Computed values

DFT-HSE06 gives a Li dopant on a Zn site (next to 1 Ge and 4 Zn) in Zn5Sr2Ge3 [Cmm2] (1 out of 15) a substitution energy of 0.24 eV.